Formula	Space group	Functional	Remark	Enthalpy of formation [eV per atom]
LaCu2BiO2Se2	Cmm2	rSCAN	doubtful: it includes the strain energy of another functional's geometry	-1.48
chalcopyrite BeSiN2	I-42d	r²SCAN	-	-1.44
SrMg2InGe	I4mm	r²SCAN	-	-0.47
kesterite Cu2CdSnSe4	I-4	PET-MAD-S 1.6 (machine-learned potential)	-	-0.45
hexagonal UPdGa	P$\bar{6}$2m, #189	optB86b-vdW	doubtful: it includes the strain energy of another functional's geometry	-0.34
GaSbO4	C2/m	SCAN	doubtful: it includes the strain energy of another functional's geometry	-1.70
cubic MoCu$_3$Se$_4$	P$\bar{4}$3m, #215	PET-OMat-S (machine-learned potential)	-	-0.32
monoclinic SrS$_4$	C2/c, #15	SevenNet-l3i5 (machine-learned potential)	-	-0.64
monoclinic Al$_4$Se$_3$S$_2$	C2/m, #12	TM	doubtful: it includes the strain energy of another functional's geometry	-0.73
tetragonal Pb$_2$SnCd$_2$Se$_5$	I4mm, #107	PBEsol	-	-0.46
RuCuCo	Pmm2	LDA	doubtful: it includes the strain energy of another functional's geometry	0.26
tetragonal TiFeNi$_2$	I4/mmm, #139	WC	-	-0.32